Simulation summary

- In2SeS (P-3m1), neutral In-on-S antisite, 32-atom cell, from the pure elements: DFT (LDA) (remark: doubtful: it includes the strain energy of another functional's geometry) defect formation enthalpy ΔH_f 2.88 eV
- BeCd3S2Te2 (R3m, No. 160), neutral antisite cadmium on the sulfur sublattice (next to 1 Be), 32-atom cell, from the pure elements: DFT-r2SCAN defect formation enthalpy ΔH_f 4.44 eV
- Mo4V3 (R-3, No. 148), neutral vacancy on the vanadium sublattice, 28-atom cell, Mo-rich: SG4 (remark: doubtful: it includes the strain energy of another functional's geometry) defect formation enthalpy ΔH_f 3.69 eV
- GaIn6P6Sb (Cm, No. 8), neutral antisite antimony on the indium sublattice (site 6 of 6), 42-atom cell, from the pure elements: SCAN+rVV10 (remark: doubtful: it includes the strain energy of another functional's geometry) defect formation enthalpy ΔH_f 2.32 eV
- Ge4Ni3Pt3 (Amm2, No. 38), neutral vacancy on the germanium sublattice (next to 4 Ni and 4 Pt), 30-atom cell, from the pure elements: r2SCAN+rVV10 (remark: doubtful: it includes the strain energy of another functional's geometry) defect formation enthalpy ΔH_f 1.89 eV
- TiMn4Sn (F-43m), neutral Ti vacancy, 24-atom cell, from the pure elements: DFT-PBEsol defect formation enthalpy ΔH_f 4.05 eV
- Rb2AuCl (R-3m), neutral Cl vacancy, 28-atom cell, from the pure elements: optB86b-vdW (remark: doubtful: it includes the strain energy of another functional's geometry) defect formation enthalpy ΔH_f 4.43 eV
- AlHf2N MAX phase, neutral interstitial nitrogen, 32-atom cell, from the pure elements: DFT-HSE06 (remark: doubtful: it includes the strain energy of another functional's geometry) defect formation enthalpy ΔH_f -0.36 eV
- AlGa6Mg (P4/mmm, No. 123), neutral vacancy on the aluminum sublattice, 32-atom cell, from the pure elements: DFT (LDA) (remark: doubtful: it includes the strain energy of another functional's geometry) defect formation enthalpy ΔH_f 0.14 eV
- GeO4Si (Cmmm, No. 65), neutral vacancy on the oxygen sublattice (next to 2 Ge and 1 Si), 24-atom cell, from the pure elements: DFT-PBEsol defect formation enthalpy ΔH_f 4.80 eV
- BC4KN4 (I41/a, No. 88), neutral interstitial carbon, 40-atom cell, from the pure elements: DFT-HSE06 (remark: doubtful: it includes the strain energy of another functional's geometry) defect formation enthalpy ΔH_f 2.64 eV
- Ga2SSe2 (Cm, No. 8), neutral interstitial hydrogen, 30-atom cell, from the pure elements: DFT-r2SCAN defect formation enthalpy ΔH_f 1.40 eV
- Ba2Se3 (Cmc21, No. 36), neutral vacancy on the barium sublattice, 30-atom cell, Se-rich: DFT-r2SCAN defect formation enthalpy ΔH_f 0.30 eV
- AgAl3Ti2 (P3m1, No. 156), neutral antisite titanium on the silver sublattice, 24-atom cell, from the pure elements: DFT-r2SCAN defect formation enthalpy ΔH_f -0.13 eV
- C2MoW3 (P2/m, No. 10), neutral vacancy on the carbon sublattice (site 2 of 4), 36-atom cell, from the pure elements: DFT-HSE06 (remark: doubtful: it includes the strain energy of another functional's geometry) defect formation enthalpy ΔH_f 0.79 eV
- CsMgTlF4 (I4mm), neutral Tl-on-Cs antisite, 35-atom cell, from the pure elements: SevenNet-0 (machine-learned potential) defect formation enthalpy ΔH_f 1.91 eV